Relaxed structures from a DFT study of SiOC(CH3)(CHC(CH3)(O)) adsorbed on Rh(100)

They can include metastable forms and reference structures, such as a clean host or a free molecule. Learned potentials proposed many of the starting structures, and made any amorphous part.

A slab (C5H7O2Rh80Si), relaxed in rev-vdW-DF2 with the first 48 atoms held:
95
Lattice="10.7803 0 0 0 10.7803 0 0 0 25" pbc="T T F"
Rh 0 0 6
Rh 2.695 0 6
Rh 5.39 0 6
Rh 8.085 0 6
Rh 0 2.695 6
Rh 2.695 2.695 6
Rh 5.39 2.695 6
Rh 8.085 2.695 6
Rh 0 5.39 6
Rh 2.695 5.39 6
Rh 5.39 5.39 6
Rh 8.085 5.39 6
Rh 0 8.085 6
Rh 2.695 8.085 6
Rh 5.39 8.085 6
Rh 8.085 8.085 6
Rh 1.347 1.347 7.906
Rh 4.043 1.347 7.906
Rh 6.738 1.347 7.906
Rh 9.433 1.347 7.906
Rh 1.347 4.043 7.906
Rh 4.043 4.043 7.906
Rh 6.738 4.043 7.906
Rh 9.433 4.043 7.906
Rh 1.347 6.738 7.906
Rh 4.043 6.738 7.906
Rh 6.738 6.738 7.906
Rh 9.433 6.738 7.906
Rh 1.347 9.433 7.906
Rh 4.043 9.433 7.906
Rh 6.738 9.433 7.906
Rh 9.433 9.433 7.906
Rh 0 0 9.811
Rh 2.695 0 9.811
Rh 5.39 0 9.811
Rh 8.085 0 9.811
Rh 0 2.695 9.811
Rh 2.695 2.695 9.811
Rh 5.39 2.695 9.811
Rh 8.085 2.695 9.811
Rh 0 5.39 9.811
Rh 2.695 5.39 9.811
Rh 5.39 5.39 9.811
Rh 8.085 5.39 9.811
Rh 0 8.085 9.811
Rh 2.695 8.085 9.811
Rh 5.39 8.085 9.811
Rh 8.085 8.085 9.811
Rh 1.352 1.346 11.734
Rh 4.044 1.352 11.723
Rh 6.747 1.355 11.724
Rh 1.339 4.035 11.71
Rh 6.745 4.039 11.717
Rh 9.431 4.04 11.73
Rh 4.048 4.051 11.733
Rh 1.345 6.747 11.736
Rh 4.038 6.744 11.75
Rh 6.735 6.735 11.733
Rh 9.439 6.746 11.743
Rh 1.342 9.447 11.72
Rh 4.037 9.423 11.741
Rh 6.739 9.44 11.711
Rh 9.424 9.43 11.733
Rh 9.459 1.324 11.756
Rh 5.413 0.011 13.538
Rh 2.696 2.717 13.544
Rh 10.777 5.37 13.548
Rh 8.059 8.087 13.545
Rh 0.019 0.019 13.641
Rh 2.742 0.054 13.553
Rh 0.009 2.701 13.556
Rh 5.397 2.689 13.552
Rh 8.087 2.695 13.555
Rh 2.675 5.382 13.586
Rh 5.413 5.369 13.614
Rh 8.09 5.382 13.554
Rh 10.732 8.031 13.589
Rh 5.399 8.122 13.612
Rh 8.075 10.777 13.55
Rh 2.608 8.165 13.736
Si 4.054 6.757 14.963
O 0.41 9.302 15.168
H 2.689 0.01 15.595
C 1.651 8.822 15.601
C 2.492 9.901 16.256
C 1.436 7.618 16.45
O 3.697 6.845 16.612
H 3.458 9.511 16.595
H 0.391 7.432 16.715
C 2.364 6.769 16.955
H 1.931 10.314 17.115
H 2.29 4.676 17.338
C 2.053 5.622 17.853
H 0.995 5.616 18.145
H 2.679 5.664 18.758

A slab (C5H7O2Rh80Si), relaxed in rev-vdW-DF2 with the first 48 atoms held:
95
Lattice="10.7803 0 0 0 10.7803 0 0 0 25" pbc="T T F"
Rh 0 0 6
Rh 2.695 0 6
Rh 5.39 0 6
Rh 8.085 0 6
Rh 0 2.695 6
Rh 2.695 2.695 6
Rh 5.39 2.695 6
Rh 8.085 2.695 6
Rh 0 5.39 6
Rh 2.695 5.39 6
Rh 5.39 5.39 6
Rh 8.085 5.39 6
Rh 0 8.085 6
Rh 2.695 8.085 6
Rh 5.39 8.085 6
Rh 8.085 8.085 6
Rh 1.347 1.347 7.906
Rh 4.043 1.347 7.906
Rh 6.738 1.347 7.906
Rh 9.433 1.347 7.906
Rh 1.347 4.043 7.906
Rh 4.043 4.043 7.906
Rh 6.738 4.043 7.906
Rh 9.433 4.043 7.906
Rh 1.347 6.738 7.906
Rh 4.043 6.738 7.906
Rh 6.738 6.738 7.906
Rh 9.433 6.738 7.906
Rh 1.347 9.433 7.906
Rh 4.043 9.433 7.906
Rh 6.738 9.433 7.906
Rh 9.433 9.433 7.906
Rh 0 0 9.811
Rh 2.695 0 9.811
Rh 5.39 0 9.811
Rh 8.085 0 9.811
Rh 0 2.695 9.811
Rh 2.695 2.695 9.811
Rh 5.39 2.695 9.811
Rh 8.085 2.695 9.811
Rh 0 5.39 9.811
Rh 2.695 5.39 9.811
Rh 5.39 5.39 9.811
Rh 8.085 5.39 9.811
Rh 0 8.085 9.811
Rh 2.695 8.085 9.811
Rh 5.39 8.085 9.811
Rh 8.085 8.085 9.811
Rh 1.331 1.361 11.726
Rh 6.742 1.353 11.706
Rh 9.439 1.355 11.734
Rh 1.347 4.047 11.74
Rh 4.036 4.029 11.741
Rh 6.739 4.046 11.725
Rh 9.45 4.03 11.741
Rh 1.339 6.727 11.702
Rh 4.053 6.737 11.728
Rh 6.742 6.735 11.718
Rh 9.423 6.734 11.719
Rh 1.35 9.431 11.732
Rh 6.735 9.429 11.733
Rh 9.433 9.437 11.724
Rh 4.02 1.347 11.757
Rh 4.041 9.444 11.758
Rh 8.076 0.003 13.547
Rh 5.428 2.698 13.546
Rh 2.696 5.416 13.537
Rh 10.778 5.416 13.544
Rh -0.001 8.069 13.537
Rh 10.719 10.753 13.549
Rh 5.433 0.032 13.615
Rh 2.775 2.724 13.645
Rh 8.075 2.694 13.551
Rh 10.718 2.703 13.636
Rh 5.4 5.373 13.555
Rh 8.083 5.392 13.552
Rh 5.437 8.035 13.634
Rh 2.681 8.05 13.581
Rh 8.103 8.081 13.553
Rh 2.642 0.016 13.681
Si 4.096 9.424 14.942
O 1.424 2.758 15.267
C 2.25 1.763 15.63
C 1.645 0.42 15.695
H 0.537 0.479 15.678
C 2.126 10.046 16.346
H 3.69 3.163 16.403
H 1.435 8.033 16.455
O 3.439 9.768 16.526
H 4.183 1.448 16.555
C 3.337 2.144 16.608
H 0.148 9.26 16.716
C 1.203 9.018 16.896
H 2.921 2.111 17.632
H 1.385 8.931 17.981

A slab (C5H7O2Rh80Si), relaxed in rev-vdW-DF2 with the first 48 atoms held:
95
Lattice="10.7803 0 0 0 10.7803 0 0 0 25" pbc="T T F"
Rh 0 0 6
Rh 2.695 0 6
Rh 5.39 0 6
Rh 8.085 0 6
Rh 0 2.695 6
Rh 2.695 2.695 6
Rh 5.39 2.695 6
Rh 8.085 2.695 6
Rh 0 5.39 6
Rh 2.695 5.39 6
Rh 5.39 5.39 6
Rh 8.085 5.39 6
Rh 0 8.085 6
Rh 2.695 8.085 6
Rh 5.39 8.085 6
Rh 8.085 8.085 6
Rh 1.347 1.347 7.906
Rh 4.043 1.347 7.906
Rh 6.738 1.347 7.906
Rh 9.433 1.347 7.906
Rh 1.347 4.043 7.906
Rh 4.043 4.043 7.906
Rh 6.738 4.043 7.906
Rh 9.433 4.043 7.906
Rh 1.347 6.738 7.906
Rh 4.043 6.738 7.906
Rh 6.738 6.738 7.906
Rh 9.433 6.738 7.906
Rh 1.347 9.433 7.906
Rh 4.043 9.433 7.906
Rh 6.738 9.433 7.906
Rh 9.433 9.433 7.906
Rh 0 0 9.811
Rh 2.695 0 9.811
Rh 5.39 0 9.811
Rh 8.085 0 9.811
Rh 0 2.695 9.811
Rh 2.695 2.695 9.811
Rh 5.39 2.695 9.811
Rh 8.085 2.695 9.811
Rh 0 5.39 9.811
Rh 2.695 5.39 9.811
Rh 5.39 5.39 9.811
Rh 8.085 5.39 9.811
Rh 0 8.085 9.811
Rh 2.695 8.085 9.811
Rh 5.39 8.085 9.811
Rh 8.085 8.085 9.811
Rh 1.344 1.346 11.728
Rh 4.045 1.349 11.722
Rh 6.741 1.346 11.732
Rh 9.431 1.347 11.734
Rh 1.368 4.044 11.725
Rh 6.726 4.029 11.708
Rh 9.434 4.039 11.728
Rh 4.035 4.054 11.742
Rh 4.042 6.737 11.747
Rh 6.736 6.74 11.731
Rh 9.43 6.738 11.746
Rh 1.362 9.43 11.729
Rh 4.038 9.423 11.739
Rh 6.731 9.444 11.715
Rh 9.432 9.438 11.732
Rh 1.349 6.738 11.752
Rh 5.403 5.379 13.546
Rh 5.4 8.095 13.547
Rh 0.006 0.008 13.555
Rh 2.695 0.016 13.552
Rh 5.391 0.002 13.554
Rh 8.081 0.011 13.557
Rh 0.005 2.687 13.55
Rh 2.693 2.678 13.553
Rh 5.394 2.693 13.554
Rh 8.082 2.692 13.553
Rh 2.713 5.32 13.629
Rh 8.053 5.359 13.595
Rh 10.778 5.362 13.591
Rh 0.003 8.108 13.601
Rh 8.044 8.122 13.62
Rh 2.707 8.154 13.611
Si 9.381 6.753 14.955
O 2.651 6.71 15.312
C 1.676 6.757 16.149
H 1.518 8.905 16.169
H 1.629 4.628 16.49
C 1.02 5.537 16.534
H 9.176 3.773 16.595
O 9.603 6.43 16.64
C 10.479 5.421 16.885
C 1.434 8.054 16.86
C 9.858 4.163 17.375
H 0.465 8.072 17.368
H 10.609 3.4 17.613
H 2.233 8.155 17.618
H 9.242 4.372 18.263

A slab (C5H7O2Rh80Si), relaxed in rev-vdW-DF2 with the first 48 atoms held:
95
Lattice="10.7803 0 0 0 10.7803 0 0 0 25" pbc="T T F"
Rh 0 0 6
Rh 2.695 0 6
Rh 5.39 0 6
Rh 8.085 0 6
Rh 0 2.695 6
Rh 2.695 2.695 6
Rh 5.39 2.695 6
Rh 8.085 2.695 6
Rh 0 5.39 6
Rh 2.695 5.39 6
Rh 5.39 5.39 6
Rh 8.085 5.39 6
Rh 0 8.085 6
Rh 2.695 8.085 6
Rh 5.39 8.085 6
Rh 8.085 8.085 6
Rh 1.347 1.347 7.906
Rh 4.043 1.347 7.906
Rh 6.738 1.347 7.906
Rh 9.433 1.347 7.906
Rh 1.347 4.043 7.906
Rh 4.043 4.043 7.906
Rh 6.738 4.043 7.906
Rh 9.433 4.043 7.906
Rh 1.347 6.738 7.906
Rh 4.043 6.738 7.906
Rh 6.738 6.738 7.906
Rh 9.433 6.738 7.906
Rh 1.347 9.433 7.906
Rh 4.043 9.433 7.906
Rh 6.738 9.433 7.906
Rh 9.433 9.433 7.906
Rh 0 0 9.811
Rh 2.695 0 9.811
Rh 5.39 0 9.811
Rh 8.085 0 9.811
Rh 0 2.695 9.811
Rh 2.695 2.695 9.811
Rh 5.39 2.695 9.811
Rh 8.085 2.695 9.811
Rh 0 5.39 9.811
Rh 2.695 5.39 9.811
Rh 5.39 5.39 9.811
Rh 8.085 5.39 9.811
Rh 0 8.085 9.811
Rh 2.695 8.085 9.811
Rh 5.39 8.085 9.811
Rh 8.085 8.085 9.811
Rh 1.353 1.347 11.726
Rh 6.731 1.343 11.729
Rh 4.041 1.351 11.717
Rh 9.445 1.365 11.701
Rh 4.038 4.037 11.725
Rh 6.739 4.043 11.725
Rh 1.334 4.056 11.748
Rh 9.449 4.054 11.746
Rh 1.346 6.742 11.74
Rh 4.035 6.733 11.71
Rh 6.737 6.741 11.738
Rh 9.437 6.729 11.716
Rh 1.345 9.432 11.737
Rh 4.047 9.434 11.738
Rh 9.432 9.435 11.739
Rh 6.746 9.422 11.767
Rh 0.002 0.012 13.548
Rh 8.09 2.691 13.543
Rh 2.719 5.387 13.549
Rh 5.377 5.385 13.549
Rh 8.059 5.353 13.537
Rh 2.704 8.082 13.549
Rh 2.678 0.005 13.554
Rh 5.349 0.046 13.631
Rh 8.115 0.052 13.581
Rh 0 2.666 13.556
Rh 2.697 2.689 13.551
Rh 5.386 2.713 13.553
Rh 10.775 5.381 13.637
Rh 0.001 8.073 13.616
Rh 5.347 8.053 13.617
Rh 8.124 8.051 13.695
Si 6.722 9.457 14.922
H 8.321 7.069 15.392
O 10.562 5.996 15.536
C 10.472 7.336 15.65
C 9.087 7.863 15.733
H 1.797 7.658 15.954
C 0.84 7.951 16.425
H 0.789 9.047 16.466
O 7.315 9.242 16.534
C 8.544 8.733 16.692
H 0.859 7.54 17.45
H 9.7 10.159 17.776
C 9.192 9.194 17.952
H 9.924 8.481 18.34
H 8.41 9.375 18.702
